Simulation summary

compound & system & theory & remark & result \\
\hline
Al_4 on TiN(111) with the next N plane completely substituted by O & most stable structure located, not reacted with the substrate & RPBE & the same calculation in r2SCAN+rVV10 missed its lab check; a larger cell may hold a lower, longer shape; an idealized termination & E$_{b}$ = [n E$_{adatom}$/slab − E$_{cluster}$/slab − (n − 1) E$_{slab}$]/n -0.04 eV; detachment energy of one atom to an isolated adatom 0.29 eV; E/atom above the bulk metal 0.19 eV; average energy per atom needed to remove all atoms of the cluster from the surface to vacuum as free atoms 2.97 eV; energy required to break up into separate 2- and 2-atom clusters on the surface 0.36 eV \\
Al_n (n = 4) on O-precovered Ru(0001) (¼ ML O in hcp hollows, 2×2 periodicity) & most stable structure located, not reacted with the substrate & PBEsol & the same calculation in r2SCAN+rVV10 missed its lab check; a larger cell may hold a lower, longer shape; rests on an intact structure that is metastable against reacting with the surface & E$_{b}$ = [n E$_{adatom}$/slab − E$_{cluster}$/slab − (n − 1) E$_{slab}$]/n 0.16 eV; detachment energy of one atom to an isolated adatom 0.27 eV; E/atom above the bulk metal -0.46 eV; average energy per atom needed to remove all atoms of the cluster from the surface to vacuum as free atoms 4.27 eV; energy required to break up into separate 2- and 2-atom clusters on the surface 0.51 eV \\
6-atom Pt cluster on the Ag(111) surface & most stable structure located, not reacted with the substrate & RPBE & the same calculation in r2SCAN+rVV10 missed its lab check; the program warned about an electronic state & E$_{b}$ = [n E$_{adatom}$/slab − E$_{cluster}$/slab − (n − 1) E$_{slab}$]/n 0.79 eV; E/atom above the bulk metal 0.85 eV; average energy per atom needed to remove all atoms of the cluster from the surface to vacuum as free atoms 3.98 eV; energy required to break up into separate 3- and 3-atom clusters on the surface 1.88 eV \\
a 3-atom Cu cluster on bare AlN(10-10) & lowest form found, unreacted with the surface & PBEsol & the same calculation in r2SCAN+rVV10 missed its lab check & E$_{b}$ = [n E$_{adatom}$/slab − E$_{cluster}$/slab − (n − 1) E$_{slab}$]/n 0.68 eV; detachment energy of one atom to an isolated adatom 1.04 eV; E/atom above the bulk metal 1.01 eV; average energy per atom needed to remove all atoms of the cluster from the surface to vacuum as free atoms 3.07 eV \\
cluster of 2 Ru atoms on the 2×1-reconstructed Si(100) surface with one H adsorbed on each dimer atom & most stable isomer identified, with any surface reaction & HSE06+D3(BJ)//r2SCAN+rVV10 & the same calculation in r2SCAN+rVV10 missed its lab check; an atom lies within the surface; it reacts with the surface, and a lower structure may well be missing & E$_{b}$ = [n E$_{adatom}$/slab − E$_{cluster}$/slab − (n − 1) E$_{slab}$]/n 0.22 eV; average energy per atom needed to remove all atoms of the cluster from the surface to vacuum as free atoms 4.38 eV \\
6-atom gold nucleus on clean θ-TaN(0001) (Ta-terminated) & most stable structure located, not reacted with the substrate & PBEsol & the same calculation in r2SCAN+rVV10 missed its lab check; a larger cell may hold a lower, longer shape & E$_{b}$ = [n E$_{adatom}$/slab − E$_{cluster}$/slab − (n − 1) E$_{slab}$]/n 0.00 eV; detachment energy of one atom to an isolated adatom 0.01 eV; E/atom above the bulk metal -0.87 eV; average energy per atom needed to remove all atoms of the cluster from the surface to vacuum as free atoms 4.61 eV; energy required to break up into separate 4- and 2-atom clusters on the surface 0.06 eV; energy required to break up into separate 3- and 3-atom clusters on the surface 0.02 eV \\
4-atom indium nucleus on the surface of monolayer MoS$_{2}$ & most stable structure located, not reacted with the substrate & HSE06+D3(BJ)//r2SCAN+rVV10 & the same calculation in r2SCAN+rVV10 missed its lab check; a larger cell may hold a lower, longer shape; the program warned about an electronic state & E$_{b}$ = [n E$_{adatom}$/slab − E$_{cluster}$/slab − (n − 1) E$_{slab}$]/n 0.26 eV \\
supported Ir_4 cluster on bare β-phase Mo$_{2}$N(001) & most stable structure located, not reacted with the substrate & RPBE & the same calculation in r2SCAN+rVV10 missed its lab check; rests on an intact structure that is metastable against reacting with the surface & E$_{b}$ = [n E$_{adatom}$/slab − E$_{cluster}$/slab − (n − 1) E$_{slab}$]/n -0.07 eV; detachment energy of one atom to an isolated adatom 0.04 eV; E/atom above the bulk metal 0.93 eV; average energy per atom needed to remove all atoms of the cluster from the surface to vacuum as free atoms 5.60 eV; energy required to break up into separate 2- and 2-atom clusters on the surface 1.74 eV \\
Ti4 cluster adsorbed on clean MgO(100) & most stable structure located, not reacted with the substrate & HSE06+D3(BJ)//r2SCAN+rVV10 & the same calculation in r2SCAN+rVV10 missed its lab check & E$_{b}$ = [n E$_{adatom}$/slab − E$_{cluster}$/slab − (n − 1) E$_{slab}$]/n 0.97 eV; average energy per atom needed to remove all atoms of the cluster from the surface to vacuum as free atoms 2.74 eV; energy required to break up into separate 2- and 2-atom clusters on the surface 2.68 eV \\
5-atom palladium nucleus on the surface of monolayer WSe$_{2}$ & most stable structure located, not reacted with the substrate & rev-vdW-DF2 & the same calculation in r2SCAN+rVV10 missed its lab check & E$_{b}$ = [n E$_{adatom}$/slab − E$_{cluster}$/slab − (n − 1) E$_{slab}$]/n 0.44 eV; detachment energy of one atom to an isolated adatom 0.79 eV; E/atom above the bulk metal 1.62 eV; average energy per atom needed to remove all atoms of the cluster from the surface to vacuum as free atoms 2.40 eV; energy required to break up into separate 3- and 2-atom clusters on the surface 1.37 eV \\
2-atom Ti cluster on the Mo(110) surface & most stable structure located, not reacted with the substrate & RPBE & the same calculation in r2SCAN+rVV10 missed its lab check & E$_{b}$ = [n E$_{adatom}$/slab − E$_{cluster}$/slab − (n − 1) E$_{slab}$]/n 0.14 eV; detachment energy of one atom to an isolated adatom 0.28 eV; E/atom above the bulk metal 0.00 eV; average energy per atom needed to remove all atoms of the cluster from the surface to vacuum as free atoms 4.82 eV \\
4-atom Ta cluster on the Cu(111) surface & most stable structure located, not reacted with the substrate & RPBE & the same calculation in r2SCAN+rVV10 missed its lab check & E$_{b}$ = [n E$_{adatom}$/slab − E$_{cluster}$/slab − (n − 1) E$_{slab}$]/n 2.12 eV; E/atom above the bulk metal 2.02 eV; average energy per atom needed to remove all atoms of the cluster from the surface to vacuum as free atoms 5.45 eV; energy required to break up into separate 2- and 2-atom clusters on the surface 3.63 eV \\